First-principles data

alpha-quartz silica (space group P3221, #154), P dopant on an O site, spin state with total moment 1 μB for defect charge 0 and 0 μB for defect charge -1 by HISS (remark: such values missed their lab check) → spectral width of the emission at T = 0 K (e⁻ capture, initial q = 0) 0.62 eV, photoluminescence linewidth at 0 K for recombination of a valence-band hole with the defect in charge state -1 0.63 eV
the aqueous cleavage of the Ge-O bond of GeF3-OSiH3 (a cluster model of SiGe's oxide) by HCl, 3 further explicit waters, etchant at 1 mol/L, its parts already together, associative path by LC-ωPBE-D3(BJ)/SMD//B3LYP-D4 (remark: this method missed its lab check) → largest free energy barrier at 25 °C measured from the reactants or any preceding minimum 36.3 kJ mol⁻¹, lg(k/s⁻¹) per bond from Eyring theory at 25 °C and c(preassociated etchant) = 1 mol/L 6.4
the reaction NbHCp2* → NbCp2* + H* on Si-terminated NbSi2(10-12) by optB88-vdW//rev-vdW-DF2 (remark: this method puts whole depositions too far uphill) → reaction energy at infinite separation of the adsorbed species 0.14 eV
reaction Al(C2H5)2(EtCp)* → Al(C2H5)(EtCp)* + C2H5* on Al/Ir-terminated IrAl(110) by r2SCAN+rVV10//rev-vdW-DF2 (remark: the same calculation in rev-vdW-DF2 missed its lab check) → E_TS − E_IS, with the adsorbed reactant as initial state 0.49 eV, E_TS relative to the gas-phase reactant -3.47 eV
amorphous In-Ga oxide (In:Ga = 1:2), In atom (bonded to 5 O at 2.05 to 2.27 Å), defect-free, quenched sample 2 by HSE06 on r2SCAN geometries (remark: such values missed their lab check, which had only other elements; a learned potential made the glass) → ¹¹⁵In quadrupole coupling C_Q (eQV_zz/h) -325 MHz
In-Ga-O in the amorphous phase (In:Ga at. ratio 1:1), O atom (bonded to 1 In and 2 Ga; 3.80 Å from the defect) at interstitial H (charge -1; as H on metal; nearest metals Ga at 1.6 Å, Ga at 2.5 Å, Ga at 2.5 Å, In at 2.9 Å and Ga at 3.2 Å) by r²SCAN (remark: not checked against measurements; a learned potential made the glass; usually not the lowest form at this charge; without the cell's charged background, about 0.2 eV higher per unit of positive charge; with the core hole its sign may differ) → initial-state contribution to the O 1s binding energy shift from the average over O atoms in the defect-free film -0.24 eV, O 1s binding energy shift in the initial-state approximation, relative to the same atom without the defect 0.11 eV
H–Si(100)(2×1) with one Si–H bond per dimer atom, C atom (in C13H17HfO; bonded to 3 H and O) of the adsorbed product of the step Si-H* + Hf(MeCp)2Me(OMe) → Si-Hf(MeCp)2(OMe)* + CH4, adsorbed at an areal density of 0.85/nm² by r2SCAN+rVV10 (remark: the product may have lower forms) → C-H bond length (min) 1.09 angstrom, longest C-H bond distance 1.10 angstrom, bonded C–O distance 1.39 angstrom, height along the surface normal, measured from the adsorbate-free slab's topmost heavy atom 3.7 angstrom
o-hafnium oxide (space group Pca21, #29), oxygen divacancy, most stable geometry for each charge state by HSE06 (remark: its two charges lie on unlike sites or axes; not checked against measurements) → (+/0) donor level above the valence band 3.93 eV, pressure coefficient of the energy separation from the VBM up to the (+1/0) level -9 meV/GPa, pressure coefficient of the (+1/0) transition level relative to the conduction band, as depth below the CBM 18 meV/GPa